Calculated properties

Calculations on BaYMg₄ in F4̄3m with r2SCAN yield a wavelength (dip in reflectance) of 560 nm and a reflectance (dip in reflectance) of 39 %.
Calculations on MgRuIn in Cmcm with r2SCAN yield a wavelength (dip in reflectance) of 390 nm and a reflectance (dip in reflectance) of 39 %.
With r2SCAN, we obtain for Y₅Pt₂Bi in I4/mcm a wavelength (dip in reflectance) of 520 nm and a reflectance (dip in reflectance) of 35 %.
With r2SCAN, we obtain for Sc₆GeSe₃S₂ in C2/m a wavelength (dip in reflectance) of 670 nm and a reflectance (dip in reflectance) of 25 %.
Calculations on YAgZn10 in Pmmm with r2SCAN yield a wavelength (dip in reflectance) of 720 nm and a reflectance (dip in reflectance) of 59 %.
With r2SCAN, we obtain for Sc₃Au₄Zn₂In₂ in P3̄m1 a wavelength (dip in reflectance) of 530 nm and a reflectance (dip in reflectance) of 52 %.
Calculations on ScNi2In in P63/mmc with r2SCAN yield a wavelength (dip in reflectance) of 530 nm and a reflectance (dip in reflectance) of 38 %.
With r2SCAN, we obtain for CaY₂Zr₃N₆ in C2/m a wavelength (dip in reflectance) of 580 nm and a reflectance (dip in reflectance) of 3 %.